Simulation summary

Q: What does BEEF-vdW give for nitrogen on the oxygen site (site 4 of 4) in Ba₂Nb₅O₉ (P4/mmm, No. 123) (1 in 18) (remark: doubtful: it includes the strain energy of another functional's geometry)?
A: The ΔE_sub is 2.61 eV.

Task: estimate the PBEsol result for Zr substituting for Al (site 1 of 2) in SrAl4O7 (C2/c) (1 in 8).
Answer: net magnetic moment of the simulation cell (spin only) 0.944 Bohr magnetons

Task: estimate the SCAN result for Br₁₄Cs₆Li₉S (Cm, No. 8).
Answer: maximum local spin moment 0.410 Bohr magnetons

Q: What does HSE06 give for the (101) surface of Zr4GaSi (P4/mcc) (8.3 Å film)?
A: The DOS within ~0.2 eV of E_F is 0.675 states/eV per atom.